First-principles data

At the HSE06 on r2SCAN geometries level, a Zn atom (bonded to 4 O; 2.76 Å from the defect) at interstitial H (charge -1; as H on metal; nearest metals Zn at 1.7 Å, Zn at 1.8 Å, Zn at 2.8 Å, Zn at 3.1 Å and In at 3.5 Å) in amorphous indium-zinc oxide (1:1 In:Zn) (remark: such values missed their lab check; a learned potential made the glass; usually not the lowest form at this charge) shows a C_Q(⁶⁷Zn) of -22.5 MHz.
According to HSE06 on r2SCAN geometries, a Zn atom (bonded to 4 O; 2.52 Å from the defect) at an O vacancy holding two H (charge +2; as one H on metal and a hydroxyl; the missing O was bonded to 1 Ga and 3 Zn; nearest metals Ga at 1.8 Å, Zn at 1.9 Å, Zn at 2.5 Å, Ga at 3.2 Å and Zn at 3.2 Å) in amorphous gallium-zinc oxide (1:5 Ga:Zn) (remark: such values missed their lab check; a learned potential made the glass) has a C_Q(⁶⁷Zn) of 28.3 MHz.
According to LAK on r2SCAN geometries, a Zn atom (bonded to 4 O; 3.98 Å from the defect) at interstitial H (charge -1; as a hydroxyl; nearest metals Zn at 2.4 Å, Zn at 2.5 Å, Ga at 2.5 Å, In at 2.8 Å and Ga at 3.0 Å) in amorphous oxide with a metal composition of In:Ga:Zn = 2:1:3 (remark: such values missed their lab check; a learned potential made the glass; metals trap two of the electrons, and in HSE06 such forms are almost never as stable as charge +1; includes a lasting rearrangement of the glass) has a C_Q(⁶⁷Zn) of 30.2 MHz.
At the HSE06 on r2SCAN geometries level, a Zn atom (bonded to 4 O and 1 H; to 4 O without the defect; 1.93 Å from the defect) at interstitial H (charge -1; as H on metal; nearest metals Zn at 1.7 Å, Zn at 1.8 Å, Zn at 1.9 Å, Zn at 2.4 Å and Ga at 3.1 Å) in amorphous In-Ga-Zn oxide (In:Ga:Zn = 1:3:6) (remark: such values missed their lab check; a learned potential made the glass; usually not the lowest form at this charge; includes a lasting rearrangement of the glass) shows a C_Q(⁶⁷Zn) of -7.4 MHz.